Relaxed structures from a DFT study of the reaction O-AlMeCl* + O → O-AlCl(CH2)* + OH (hydrogen abstraction by a radical; following O-H* + AlMe2Cl → O-AlMeCl* + CH4; the grafted Al is bonded to one O and two OH of the surface) on hydroxylated α-Al2O3(0001), with 15.3 bridging OH per nm²

They can include metastable forms, forms that only their symmetry keeps from distorting, and reference structures, such as a clean host or a free molecule. Many lattices were held, and may come from another functional. Learned potentials proposed many of the starting structures, and made any amorphous part.

A slab (50 Al, 1 C, 1 Cl, 23 H and 84 O atoms), relaxed in r2SCAN+rVV10 with the first 35 atoms held:
159
Lattice="12.5758 0 0 -6.2879 10.891 0 0 0 22.5" pbc="T T F"
Al 0.001 0 6
Al 8.085 1.556 6
Al 3.594 3.112 6
Al -0.897 4.668 6
Al 7.187 6.224 6
Al 2.696 7.78 6
Al -1.796 9.335 6
O 11.002 0.59 6.137
O 1.299 1.069 6.137
O 3.871 1.453 6.137
O 6.511 2.146 6.137
O 9.383 2.625 6.137
O -0.621 3.009 6.137
O 2.019 3.702 6.137
O 4.892 4.181 6.137
O 7.464 4.565 6.137
O -2.472 5.258 6.137
O 0.401 5.737 6.137
O 2.972 6.121 6.137
O 5.612 6.814 6.137
O -4.091 7.293 6.137
O -1.519 7.677 6.137
O 1.121 8.369 6.137
O 3.994 8.848 6.137
O 6.565 9.233 6.137
O -3.37 9.925 6.137
O -0.498 10.404 6.137
O 2.074 10.789 6.137
Al 5.391 1.038 7.002
Al 0.899 2.594 7.002
Al 8.984 4.149 7.002
Al 4.492 5.705 7.002
Al 0.001 7.261 7.002
Al -4.491 8.817 7.002
Al 3.594 10.373 7.002
Al 2.695 0.519 7.282
Al 10.78 2.073 7.278
Al 6.29 3.63 7.279
Al 1.798 5.188 7.278
Al -2.696 6.743 7.275
Al 5.39 8.299 7.28
Al 0.9 9.854 7.278
O 4.276 0.069 8.282
O 6.787 0.557 8.275
O 9.599 0.93 8.276
O -0.212 1.623 8.275
O 2.297 2.123 8.288
O 5.109 2.489 8.284
O 7.868 3.175 8.279
O 10.376 3.669 8.268
O 0.621 4.046 8.282
O 3.381 4.73 8.284
O 5.888 5.221 8.28
O 8.697 5.598 8.274
O -1.119 6.291 8.269
O 1.399 6.784 8.276
O 4.208 7.151 8.277
O 6.971 7.846 8.276
O -3.094 8.34 8.274
O -0.284 8.712 8.278
O 2.476 9.4 8.277
O 4.992 9.893 8.273
O -4.772 10.269 8.276
Al 0.002 0.001 9.149
Al -0.909 4.665 9.136
Al 7.189 6.223 9.147
Al 8.088 1.548 9.15
Al 3.602 3.11 9.157
Al 2.698 7.782 9.158
Al -1.801 9.335 9.153
Al 5.39 1.03 9.61
Al 0.899 2.598 9.614
Al 8.977 4.143 9.606
Al 4.495 5.704 9.606
Al -0.013 7.276 9.594
Al -4.491 8.817 9.607
Al 3.593 10.367 9.608
O -0.637 3.23 10.433
O 0.185 5.643 10.431
O 8.361 0.112 10.459
O 11.191 0.475 10.456
O 1.119 0.97 10.466
O 3.865 1.679 10.463
O 6.702 2.024 10.458
O 9.196 2.512 10.46
O 2.227 3.618 10.499
O 4.702 4.081 10.498
O 7.46 4.784 10.461
O -2.296 5.141 10.455
O 2.971 6.321 10.459
O 5.805 6.698 10.453
O 8.301 7.183 10.457
O -1.527 7.901 10.454
O 1.306 8.234 10.473
O 3.801 8.734 10.451
O 6.567 9.461 10.453
O -3.184 9.812 10.464
O -0.68 10.292 10.466
Al 1.726 5.23 11.311
Al 2.699 0.509 11.397
Al 10.782 2.067 11.383
Al 6.31 3.611 11.375
Al -2.692 6.735 11.385
Al 5.393 8.305 11.367
Al 0.911 9.836 11.389
Al 12.557 0.022 11.719
Al 8.07 1.56 11.721
Al 3.586 3.107 11.736
Al -0.931 4.672 11.701
Al 7.166 6.249 11.712
Al 2.667 7.755 11.749
Al -1.81 9.345 11.723
O 5.146 2.621 12.539
O 0.643 4.19 12.467
O 4.26 7.335 12.518
O 6.948 0.426 12.608
H 4.828 0.589 12.645
O 9.612 1.093 12.558
O -0.422 1.545 12.611
O 2.45 2.006 12.613
H 0.329 2.164 12.63
O 7.666 3.092 12.618
O -2.043 3.549 12.598
H 8.428 3.699 12.644
O 6.031 5.105 12.607
O 8.7 5.762 12.56
O -1.318 6.192 12.606
O 6.768 7.768 12.61
O -2.938 8.213 12.603
H 7.527 8.377 12.642
O -0.264 8.85 12.556
O 2.272 9.294 12.624
O 5.139 9.783 12.592
O -4.765 10.438 12.563
O -2.216 10.867 12.621
H 4.302 5.042 12.722
O 1.704 6.535 12.683
H -0.566 6.806 12.662
H 3.041 9.891 12.65
O 3.408 4.616 12.858
H 7.339 0.138 13.438
H -1.676 3.294 13.449
H 0.692 4.284 13.434
H 6.424 4.818 13.438
H 4.448 7.563 13.431
H -2.564 7.937 13.444
H 5.501 9.497 13.435
H 9.798 1.319 13.47
H 2.766 1.754 13.484
H 5.348 2.773 13.462
H 8.875 6.003 13.47
H -0.08 9.064 13.472
H -4.601 10.663 13.479
Al 2.569 5.779 14.02
H 4.798 6.567 15.134
Cl 1.272 4.588 15.346
C 3.724 6.738 15.291
H 3.563 7.825 15.261
H 3.506 6.427 16.316

A slab (50 Al, 1 C, 1 Cl, 23 H and 84 O atoms), relaxed in r2SCAN+rVV10 with the first 35 atoms held:
159
Lattice="12.5758 0 0 -6.2879 10.891 0 0 0 22.5" pbc="T T F"
Al 0.001 0 6
Al 8.085 1.556 6
Al 3.594 3.112 6
Al -0.897 4.668 6
Al 7.187 6.224 6
Al 2.696 7.78 6
Al -1.796 9.335 6
O 11.002 0.59 6.137
O 1.299 1.069 6.137
O 3.871 1.453 6.137
O 6.511 2.146 6.137
O 9.383 2.625 6.137
O -0.621 3.009 6.137
O 2.019 3.702 6.137
O 4.892 4.181 6.137
O 7.464 4.565 6.137
O -2.472 5.258 6.137
O 0.401 5.737 6.137
O 2.972 6.121 6.137
O 5.612 6.814 6.137
O -4.091 7.293 6.137
O -1.519 7.677 6.137
O 1.121 8.369 6.137
O 3.994 8.848 6.137
O 6.565 9.233 6.137
O -3.37 9.925 6.137
O -0.498 10.404 6.137
O 2.074 10.789 6.137
Al 5.391 1.038 7.002
Al 0.899 2.594 7.002
Al 8.984 4.149 7.002
Al 4.492 5.705 7.002
Al 0.001 7.261 7.002
Al -4.491 8.817 7.002
Al 3.594 10.373 7.002
Al 2.695 0.519 7.281
Al 10.78 2.072 7.278
Al 6.29 3.63 7.278
Al 1.799 5.189 7.278
Al -2.696 6.743 7.276
Al 5.39 8.299 7.279
Al 0.901 9.854 7.278
O 4.276 0.069 8.282
O 6.787 0.557 8.275
O 9.599 0.93 8.275
O -0.211 1.623 8.276
O 2.297 2.123 8.289
O 5.11 2.489 8.284
O 7.868 3.175 8.279
O 10.377 3.669 8.269
O 0.621 4.046 8.283
O 3.38 4.728 8.283
O 5.888 5.22 8.278
O 8.698 5.597 8.275
O -1.119 6.291 8.269
O 1.398 6.784 8.276
O 4.208 7.15 8.276
O 6.973 7.847 8.274
O -3.093 8.34 8.274
O -0.284 8.712 8.278
O 2.476 9.4 8.276
O 4.992 9.894 8.273
O -4.772 10.27 8.277
Al -0.909 4.665 9.133
Al 7.188 6.224 9.147
Al 0.001 0 9.15
Al 8.089 1.549 9.15
Al 3.604 3.111 9.155
Al 2.699 7.782 9.161
Al -1.8 9.335 9.153
Al 5.392 1.03 9.61
Al 0.899 2.596 9.612
Al 8.974 4.144 9.606
Al 4.498 5.706 9.605
Al -0.012 7.277 9.594
Al -4.492 8.817 9.607
Al 3.592 10.365 9.609
O -0.634 3.231 10.437
O 0.184 5.642 10.431
O 5.81 6.701 10.443
O 3.801 8.733 10.447
O 8.361 0.114 10.458
O 11.192 0.477 10.457
O 1.119 0.972 10.469
O 3.866 1.679 10.464
O 6.7 2.026 10.46
O 9.196 2.513 10.459
O 2.221 3.615 10.504
O 4.698 4.081 10.498
O 7.459 4.784 10.462
O -2.296 5.141 10.457
O 2.97 6.319 10.451
O 8.303 7.184 10.455
O -1.526 7.899 10.456
O 1.307 8.232 10.475
O 6.568 9.463 10.453
O -3.182 9.811 10.465
O -0.679 10.291 10.466
Al 1.732 5.235 11.297
Al 2.699 0.508 11.39
Al 10.78 2.065 11.38
Al 6.308 3.615 11.382
Al -2.695 6.736 11.385
Al 5.393 8.306 11.374
Al 0.915 9.834 11.389
Al 12.556 0.019 11.724
Al 8.067 1.562 11.721
Al 3.585 3.104 11.735
Al -0.935 4.673 11.695
Al 7.163 6.25 11.71
Al -1.807 9.345 11.722
Al 2.675 7.754 11.759
O 5.141 2.624 12.546
O 0.642 4.191 12.481
O 4.268 7.337 12.497
O 6.947 0.425 12.608
H 4.837 0.585 12.642
O 9.61 1.097 12.556
O -0.421 1.545 12.615
O 2.459 2 12.627
H 0.334 2.16 12.629
O 7.663 3.091 12.619
O -2.041 3.55 12.598
O 6.019 5.112 12.597
O 8.698 5.763 12.56
O -1.312 6.191 12.61
H -0.566 6.815 12.648
O 6.773 7.771 12.604
O -2.935 8.213 12.604
H 7.53 8.381 12.639
O -0.264 8.849 12.558
O 2.271 9.295 12.622
O 5.133 9.788 12.586
O -4.762 10.438 12.559
O -2.212 10.868 12.622
H 8.418 3.706 12.651
H 4.251 5.077 12.722
O 1.701 6.538 12.68
H 3.046 9.884 12.655
O 3.378 4.611 12.852
H 7.342 0.136 13.436
H -1.67 3.27 13.44
H 0.661 4.353 13.434
H 4.455 7.427 13.439
H -2.557 7.936 13.443
H 5.442 9.486 13.445
H 9.789 1.317 13.471
H 2.846 1.695 13.453
H 5.346 2.801 13.465
H 6.365 4.874 13.462
H 8.853 6.02 13.47
H -0.078 9.075 13.471
H -4.602 10.654 13.479
Al 2.411 5.656 14.029
H 1.255 3.594 15.207
H 0.145 4.971 15.194
C 1.205 4.689 15.269
Cl 3.823 6.647 15.365
H 1.51 4.95 16.287

A slab (50 Al, 1 C, 1 Cl, 23 H and 84 O atoms), relaxed in r2SCAN+rVV10 with the first 35 atoms held:
159
Lattice="12.5758 0 0 -6.2879 10.891 0 0 0 22.5" pbc="T T F"
Al 0.001 0 6
Al 8.085 1.556 6
Al 3.594 3.112 6
Al -0.897 4.668 6
Al 7.187 6.224 6
Al 2.696 7.78 6
Al -1.796 9.335 6
O 11.002 0.59 6.137
O 1.299 1.069 6.137
O 3.871 1.453 6.137
O 6.511 2.146 6.137
O 9.383 2.625 6.137
O -0.621 3.009 6.137
O 2.019 3.702 6.137
O 4.892 4.181 6.137
O 7.464 4.565 6.137
O -2.472 5.258 6.137
O 0.401 5.737 6.137
O 2.972 6.121 6.137
O 5.612 6.814 6.137
O -4.091 7.293 6.137
O -1.519 7.677 6.137
O 1.121 8.369 6.137
O 3.994 8.848 6.137
O 6.565 9.233 6.137
O -3.37 9.925 6.137
O -0.498 10.404 6.137
O 2.074 10.789 6.137
Al 5.391 1.038 7.002
Al 0.899 2.594 7.002
Al 8.984 4.149 7.002
Al 4.492 5.705 7.002
Al 0.001 7.261 7.002
Al -4.491 8.817 7.002
Al 3.594 10.373 7.002
Al 2.695 0.519 7.281
Al 10.779 2.072 7.278
Al 6.29 3.63 7.278
Al 1.799 5.189 7.278
Al -2.696 6.743 7.275
Al 5.39 8.299 7.28
Al 0.901 9.854 7.278
O 4.276 0.069 8.282
O 6.786 0.557 8.276
O 9.599 0.93 8.275
O -0.211 1.623 8.276
O 2.297 2.123 8.289
O 5.109 2.489 8.284
O 7.868 3.175 8.279
O 10.377 3.669 8.269
O 0.621 4.046 8.283
O 3.38 4.728 8.283
O 5.888 5.22 8.278
O 8.697 5.597 8.274
O -1.119 6.291 8.269
O 1.398 6.784 8.276
O 4.208 7.151 8.276
O 6.973 7.847 8.274
O -3.094 8.34 8.274
O -0.285 8.712 8.278
O 2.476 9.4 8.276
O 4.992 9.894 8.273
O -4.772 10.271 8.277
Al -0.909 4.666 9.133
Al 7.188 6.224 9.146
Al 0.001 0 9.15
Al 8.089 1.549 9.151
Al 3.603 3.111 9.156
Al 2.698 7.783 9.16
Al -1.8 9.335 9.153
Al 5.392 1.03 9.61
Al 0.898 2.596 9.612
Al 8.974 4.143 9.606
Al 4.497 5.706 9.605
Al -0.011 7.278 9.594
Al -4.492 8.817 9.607
Al 3.593 10.366 9.609
O -0.634 3.231 10.437
O 0.184 5.642 10.432
O 5.81 6.701 10.443
O 3.801 8.733 10.447
O 8.361 0.114 10.457
O 11.192 0.477 10.457
O 1.119 0.972 10.469
O 3.866 1.679 10.464
O 6.7 2.026 10.461
O 9.195 2.513 10.46
O 2.22 3.615 10.505
O 4.697 4.081 10.499
O 7.459 4.784 10.462
O -2.296 5.141 10.456
O 2.969 6.319 10.452
O 8.303 7.184 10.455
O -1.526 7.899 10.455
O 1.307 8.232 10.473
O 6.568 9.463 10.453
O -3.182 9.811 10.464
O -0.679 10.291 10.466
Al 1.732 5.235 11.298
Al 2.699 0.508 11.391
Al 10.78 2.065 11.38
Al 6.308 3.616 11.383
Al -2.695 6.736 11.385
Al 5.393 8.306 11.372
Al 0.915 9.834 11.388
Al 12.555 0.019 11.724
Al 8.067 1.562 11.722
Al 3.585 3.105 11.735
Al -0.935 4.673 11.695
Al 7.163 6.25 11.71
Al -1.807 9.345 11.722
Al 2.675 7.754 11.758
O 5.141 2.626 12.549
O 0.641 4.191 12.483
O 4.268 7.336 12.496
O 6.947 0.425 12.608
H 4.836 0.586 12.642
O 9.611 1.097 12.555
O -0.422 1.546 12.616
O 2.459 2.001 12.627
H 0.332 2.162 12.631
O 7.663 3.092 12.62
O -2.045 3.551 12.595
O 6.02 5.112 12.597
O 8.698 5.764 12.56
O -1.313 6.191 12.61
H -0.566 6.815 12.648
O 6.773 7.771 12.604
O -2.935 8.214 12.603
H 7.53 8.381 12.639
O -0.263 8.849 12.558
O 2.271 9.295 12.621
O 5.134 9.787 12.588
O -4.762 10.438 12.56
O -2.212 10.869 12.622
H 8.42 3.704 12.651
H 4.248 5.08 12.724
O 1.701 6.539 12.679
H 3.047 9.883 12.655
O 3.376 4.613 12.854
H 7.34 0.136 13.437
H -1.682 3.275 13.441
H 0.659 4.357 13.435
H 4.454 7.429 13.437
H -2.559 7.937 13.444
H 5.447 9.482 13.443
H 9.796 1.301 13.472
H 2.844 1.697 13.454
H 5.344 2.81 13.467
H 6.368 4.874 13.462
H 8.856 6.019 13.47
H -0.074 9.072 13.47
H -4.602 10.655 13.479
Al 2.412 5.663 14.029
H 1.221 3.619 15.215
H 0.144 5.022 15.206
C 1.197 4.715 15.276
Cl 3.83 6.648 15.363
H 1.514 4.969 16.292

A slab (50 Al, 1 C, 1 Cl, 23 H and 85 O atoms, net moment 2 μB), relaxed in r2SCAN+rVV10 with the first 35 atoms held:
160
Lattice="12.5758 0 0 -6.2879 10.891 0 0 0 25" pbc="T T F"
Al 0.001 0 6
Al 8.085 1.556 6
Al 3.594 3.112 6
Al -0.897 4.668 6
Al 7.187 6.224 6
Al 2.696 7.78 6
Al -1.796 9.335 6
O 11.002 0.59 6.137
O 1.299 1.069 6.137
O 3.871 1.453 6.137
O 6.511 2.146 6.137
O 9.383 2.625 6.137
O -0.621 3.009 6.137
O 2.019 3.702 6.137
O 4.892 4.181 6.137
O 7.464 4.565 6.137
O -2.472 5.258 6.137
O 0.401 5.737 6.137
O 2.972 6.121 6.137
O 5.612 6.814 6.137
O -4.091 7.293 6.137
O -1.519 7.677 6.137
O 1.121 8.369 6.137
O 3.994 8.848 6.137
O 6.565 9.233 6.137
O -3.37 9.925 6.137
O -0.498 10.404 6.137
O 2.074 10.788 6.137
Al 5.39 1.038 7.002
Al 0.899 2.594 7.002
Al 8.984 4.149 7.002
Al 4.492 5.705 7.002
Al 0.001 7.261 7.002
Al -4.49 8.817 7.002
Al 3.594 10.373 7.002
Al 2.695 0.52 7.278
Al 10.782 2.077 7.28
Al 6.288 3.63 7.277
Al 1.796 5.185 7.279
Al -2.692 6.742 7.281
Al 5.391 8.301 7.277
Al 0.897 9.854 7.276
O 4.277 0.061 8.274
O 6.789 0.554 8.268
O 9.599 0.933 8.277
O -0.217 1.626 8.277
O 2.294 2.117 8.27
O 5.107 2.488 8.272
O 7.867 3.183 8.287
O 10.378 3.672 8.279
O 0.614 4.045 8.276
O 3.38 4.738 8.275
O 5.892 5.233 8.279
O 8.695 5.597 8.287
O -1.114 6.287 8.282
O 1.399 6.78 8.275
O 4.211 7.157 8.281
O 6.967 7.847 8.284
O -3.095 8.335 8.277
O -0.282 8.707 8.274
O 2.483 9.403 8.277
O 4.993 9.897 8.278
O -4.772 10.267 8.273
Al 0.008 0.01 9.148
Al 8.086 1.547 9.145
Al 3.591 3.107 9.147
Al 2.692 7.78 9.136
Al -0.895 4.665 9.159
Al 7.185 6.228 9.152
Al -1.792 9.329 9.152
Al 5.374 1.024 9.599
Al 0.902 2.602 9.615
Al 8.981 4.152 9.612
Al 4.479 5.707 9.602
Al -0.002 7.254 9.612
Al -4.482 8.824 9.605
Al 3.596 10.379 9.607
O 3.861 1.678 10.439
O 6.706 2.009 10.431
O 2.216 3.61 10.447
O 4.718 4.084 10.442
O 1.308 8.267 10.448
O 6.572 9.466 10.449
O 8.367 0.12 10.462
O 11.187 0.481 10.467
O 1.111 0.965 10.456
O 9.193 2.522 10.466
O -0.623 3.237 10.462
O 7.432 4.795 10.495
O -2.293 5.146 10.469
O 0.219 5.628 10.473
O 2.971 6.355 10.464
O 5.783 6.695 10.495
O 8.292 7.182 10.461
O -1.521 7.899 10.459
O 3.818 8.743 10.466
O -3.183 9.815 10.461
O -0.68 10.294 10.456
Al 6.275 3.567 11.302
Al 5.418 8.324 11.345
Al 2.703 0.526 11.409
Al 10.783 2.082 11.392
Al 1.817 5.175 11.427
Al -2.69 6.741 11.391
Al 0.901 9.857 11.389
Al -0.017 0.035 11.717
Al 8.067 1.582 11.721
Al 3.565 3.142 11.718
Al -0.908 4.694 11.734
Al 7.171 6.264 11.728
Al 2.66 7.795 11.68
Al -1.816 9.358 11.717
O 5.138 2.675 12.481
O 6.946 0.449 12.596
O 9.601 1.115 12.57
O -0.427 1.548 12.62
O 2.433 2.005 12.553
H 0.332 2.16 12.636
O 7.631 3.146 12.58
O -2.051 3.565 12.6
H 8.404 3.741 12.594
O 0.627 4.222 12.574
O 3.212 4.668 12.605
O 8.689 5.767 12.573
O -1.332 6.215 12.624
O 1.546 6.685 12.584
H -0.584 6.838 12.647
O 4.233 7.31 12.606
O 6.767 7.794 12.6
O -2.951 8.224 12.59
H 7.519 8.413 12.637
O -0.272 8.885 12.562
O 2.294 9.306 12.613
O 5.144 9.766 12.601
H 3.026 9.948 12.634
O -4.776 10.439 12.571
O -2.221 10.869 12.613
H 4.797 0.617 12.666
O 6.002 5.23 12.817
H 5.273 2.803 13.436
H 6.513 4.694 13.449
H 4.237 7.877 13.391
H -2.599 7.965 13.446
H 5.583 9.503 13.417
H 7.29 0.197 13.457
H 9.78 1.337 13.485
H 2.608 1.998 13.508
H -1.694 3.3 13.452
H 0.87 4.326 13.497
H 8.867 5.996 13.486
H 1.757 6.519 13.507
H -0.122 9.141 13.474
H -4.585 10.727 13.466
Al 4.315 5.574 13.607
O 2.62 3.343 14.899
H 3.166 7.525 15.056
Cl 4.98 3.805 15.23
C 3.748 6.602 15.213
H 4.629 6.893 15.801
H 3.162 5.959 15.875

A slab (50 Al, 1 C, 1 Cl, 23 H and 85 O atoms, net moment 2 μB), relaxed in r2SCAN+rVV10 with the first 35 atoms held:
160
Lattice="12.5758 0 0 -6.2879 10.891 0 0 0 25" pbc="T T F"
Al 0.001 0 6
Al 8.085 1.556 6
Al 3.594 3.112 6
Al -0.897 4.668 6
Al 7.187 6.224 6
Al 2.696 7.78 6
Al -1.796 9.335 6
O 11.002 0.59 6.137
O 1.299 1.069 6.137
O 3.871 1.453 6.137
O 6.511 2.146 6.137
O 9.383 2.625 6.137
O -0.621 3.009 6.137
O 2.019 3.702 6.137
O 4.892 4.181 6.137
O 7.464 4.565 6.137
O -2.472 5.258 6.137
O 0.401 5.737 6.137
O 2.972 6.121 6.137
O 5.612 6.814 6.137
O -4.091 7.293 6.137
O -1.519 7.677 6.137
O 1.121 8.369 6.137
O 3.994 8.848 6.137
O 6.565 9.233 6.137
O -3.37 9.925 6.137
O -0.498 10.404 6.137
O 2.074 10.788 6.137
Al 5.39 1.038 7.002
Al 0.899 2.594 7.002
Al 8.984 4.149 7.002
Al 4.492 5.705 7.002
Al 0.001 7.261 7.002
Al -4.49 8.817 7.002
Al 3.594 10.373 7.002
Al 2.695 0.52 7.278
Al 10.781 2.076 7.28
Al 6.289 3.63 7.277
Al 1.796 5.186 7.279
Al -2.692 6.742 7.279
Al 5.39 8.301 7.278
Al 0.898 9.854 7.276
O 4.277 0.064 8.276
O 6.789 0.555 8.269
O 9.6 0.932 8.277
O -0.215 1.624 8.277
O 2.295 2.118 8.275
O 5.107 2.491 8.276
O 7.867 3.182 8.284
O 10.378 3.672 8.275
O 0.618 4.044 8.278
O 3.38 4.736 8.28
O 5.89 5.23 8.28
O 8.695 5.597 8.284
O -1.115 6.289 8.276
O 1.4 6.782 8.273
O 4.21 7.156 8.282
O 6.967 7.846 8.283
O -3.095 8.337 8.276
O -0.283 8.709 8.273
O 2.483 9.403 8.278
O 4.993 9.895 8.278
O -4.772 10.268 8.275
Al 0.006 0.008 9.149
Al 8.088 1.548 9.145
Al 7.186 6.226 9.147
Al 2.691 7.781 9.143
Al 3.591 3.107 9.151
Al -0.897 4.666 9.156
Al -1.792 9.33 9.151
Al 5.379 1.025 9.6
Al 0.9 2.604 9.616
Al 8.983 4.15 9.61
Al 4.479 5.711 9.602
Al -0.003 7.257 9.608
Al -4.483 8.823 9.604
Al 3.595 10.375 9.609
O 3.864 1.68 10.443
O 6.706 2.015 10.432
O 1.308 8.264 10.449
O 6.572 9.466 10.449
O 8.365 0.119 10.461
O 11.189 0.478 10.466
O 1.115 0.971 10.465
O 9.194 2.52 10.463
O -0.629 3.231 10.45
O 2.224 3.602 10.469
O 4.712 4.094 10.463
O 7.439 4.794 10.487
O -2.292 5.145 10.464
O 0.212 5.628 10.452
O 2.969 6.347 10.466
O 5.787 6.693 10.49
O 8.298 7.182 10.456
O -1.521 7.901 10.455
O 3.814 8.738 10.468
O -3.183 9.816 10.461
O -0.681 10.295 10.457
Al 6.284 3.575 11.313
Al 5.413 8.319 11.346
Al 2.703 0.525 11.394
Al 10.783 2.08 11.391
Al 1.793 5.184 11.41
Al -2.681 6.739 11.388
Al 0.902 9.855 11.39
Al 12.556 0.031 11.722
Al 8.069 1.578 11.72
Al 3.575 3.14 11.73
Al -0.902 4.685 11.731
Al 7.185 6.265 11.716
Al 2.652 7.787 11.699
Al -1.816 9.356 11.719
O 5.147 2.668 12.483
O 0.634 4.203 12.531
O 6.939 0.451 12.591
H 4.824 0.604 12.642
O 9.602 1.11 12.567
O -0.429 1.545 12.622
O 2.466 2.006 12.613
O 7.647 3.14 12.582
O -2.05 3.561 12.596
H 8.426 3.726 12.592
O 3.248 4.699 12.638
O 8.699 5.768 12.567
O -1.325 6.211 12.614
O 1.533 6.672 12.574
H -0.566 6.821 12.643
O 4.216 7.294 12.602
O 6.763 7.784 12.592
O -2.947 8.222 12.593
H 7.51 8.407 12.641
O -0.272 8.886 12.557
O 2.286 9.306 12.614
O 5.141 9.76 12.597
H 3.024 9.94 12.641
O -4.77 10.442 12.565
O -2.216 10.878 12.612
H 0.314 2.175 12.653
O 6.039 5.194 12.787
H 5.272 2.815 13.439
H 6.567 4.677 13.422
H 4.299 7.821 13.417
H -2.586 7.955 13.442
H 5.54 9.494 13.433
H 7.263 0.209 13.462
H 9.782 1.335 13.481
H 2.836 1.764 13.468
H -1.69 3.307 13.451
H 0.937 4.321 13.452
H 8.876 5.999 13.48
H 1.704 6.405 13.486
H -0.1 9.101 13.475
H -4.6 10.694 13.474
Al 4.417 5.595 13.652
O 2.055 4.876 14.626
H 2.712 4.306 15.079
Cl 4.896 3.771 15.199
C 4.396 6.79 15.218
H 3.625 7.545 15.418
H 5.042 6.669 16.088

A slab (50 Al, 1 C, 1 Cl, 22 H and 84 O atoms, net moment 1 μB), relaxed in r2SCAN+rVV10 with the first 35 atoms held:
158
Lattice="12.5758 0 0 -6.2879 10.891 0 0 0 25" pbc="T T F"
Al 0.001 0 6
Al 8.085 1.556 6
Al 3.594 3.112 6
Al -0.897 4.668 6
Al 7.187 6.224 6
Al 2.696 7.78 6
Al -1.796 9.335 6
O 11.002 0.59 6.137
O 1.299 1.069 6.137
O 3.871 1.453 6.137
O 6.511 2.146 6.137
O 9.383 2.625 6.137
O -0.621 3.009 6.137
O 2.019 3.702 6.137
O 4.892 4.181 6.137
O 7.464 4.565 6.137
O -2.472 5.258 6.137
O 0.401 5.737 6.137
O 2.972 6.121 6.137
O 5.612 6.814 6.137
O -4.091 7.293 6.137
O -1.519 7.677 6.137
O 1.121 8.369 6.137
O 3.994 8.848 6.137
O 6.565 9.233 6.137
O -3.37 9.925 6.137
O -0.498 10.404 6.137
O 2.074 10.788 6.137
Al 5.39 1.038 7.002
Al 0.899 2.594 7.002
Al 8.984 4.149 7.002
Al 4.492 5.705 7.002
Al 0.001 7.261 7.002
Al -4.49 8.817 7.002
Al 3.594 10.373 7.002
Al 2.696 0.52 7.278
Al 10.781 2.077 7.28
Al 6.288 3.63 7.277
Al 1.796 5.186 7.279
Al -2.692 6.742 7.28
Al 5.39 8.301 7.277
Al 0.897 9.854 7.277
O 4.277 0.062 8.276
O 6.789 0.555 8.269
O 9.599 0.933 8.277
O -0.216 1.625 8.278
O 2.295 2.117 8.273
O 5.106 2.487 8.272
O 7.867 3.183 8.285
O 10.379 3.673 8.278
O 0.615 4.045 8.277
O 3.378 4.737 8.277
O 5.891 5.232 8.277
O 8.695 5.598 8.285
O -1.114 6.288 8.281
O 1.398 6.781 8.274
O 4.211 7.157 8.279
O 6.968 7.847 8.283
O -3.094 8.336 8.277
O -0.282 8.708 8.274
O 2.484 9.403 8.278
O 4.993 9.896 8.278
O -4.772 10.268 8.274
Al 0.006 0.008 9.147
Al 8.086 1.549 9.146
Al 7.185 6.227 9.148
Al 2.692 7.779 9.137
Al 3.592 3.107 9.152
Al -0.895 4.666 9.157
Al -1.79 9.329 9.151
Al 5.378 1.027 9.6
Al 0.9 2.603 9.613
Al 8.979 4.152 9.611
Al 4.479 5.706 9.603
Al -0.001 7.255 9.612
Al -4.482 8.823 9.603
Al 3.594 10.378 9.608
O 3.864 1.679 10.445
O 6.703 2.016 10.435
O 4.715 4.082 10.44
O 1.309 8.267 10.448
O 6.572 9.468 10.448
O 8.366 0.121 10.462
O 11.187 0.481 10.468
O 1.113 0.969 10.462
O 9.193 2.522 10.463
O -0.624 3.236 10.462
O 2.21 3.597 10.462
O 7.435 4.797 10.486
O -2.293 5.148 10.467
O 0.219 5.629 10.471
O 2.971 6.355 10.461
O 5.784 6.7 10.486
O 8.294 7.184 10.459
O -1.521 7.9 10.459
O 3.818 8.743 10.469
O -3.183 9.814 10.461
O -0.681 10.294 10.457
Al 6.272 3.58 11.317
Al 5.418 8.322 11.346
Al 2.703 0.525 11.391
Al 10.781 2.082 11.392
Al 1.819 5.176 11.431
Al -2.691 6.742 11.393
Al 0.902 9.856 11.389
Al -0.019 0.035 11.718
Al 8.064 1.586 11.72
Al 3.567 3.147 11.728
Al -0.913 4.694 11.726
Al 7.17 6.264 11.719
Al 2.66 7.791 11.683
Al -1.814 9.357 11.718
O 5.135 2.675 12.501
O 6.941 0.449 12.591
H 4.818 0.61 12.645
O 9.598 1.113 12.569
O -0.43 1.545 12.625
O 2.453 1.996 12.602
O 7.633 3.144 12.578
O -2.054 3.565 12.596
H 8.402 3.743 12.599
O 0.617 4.214 12.578
O 3.204 4.668 12.597
O 8.687 5.769 12.57
O -1.33 6.213 12.624
O 1.544 6.683 12.589
H -0.577 6.83 12.647
O 4.236 7.308 12.615
O 6.771 7.793 12.597
O -2.948 8.225 12.594
H 7.526 8.409 12.629
O -0.271 8.885 12.56
O 2.293 9.305 12.614
O 5.147 9.764 12.604
H 3.023 9.949 12.635
O -4.772 10.438 12.563
O -2.217 10.877 12.614
H 0.322 2.165 12.66
O 5.992 5.226 12.764
H 5.282 2.861 13.447
H -1.697 3.302 13.449
H 6.483 4.732 13.447
H 4.244 7.882 13.394
H -2.591 7.956 13.445
H 5.589 9.497 13.417
H 7.271 0.208 13.461
H 9.772 1.344 13.482
H 2.822 1.768 13.461
H 0.812 4.431 13.491
H 8.847 5.987 13.489
H 1.832 6.519 13.5
H -0.106 9.118 13.474
H -4.595 10.701 13.468
Al 4.298 5.55 13.626
C 3.459 6.593 15.1
H 3.113 7.636 15.093
Cl 5.081 3.987 15.196
H 3.338 6.17 16.098
